Simulation summary

crystal  space group  functional  V/N [Å3/atom]
Al3GaN2PAs  Cm  PBEsol  15.3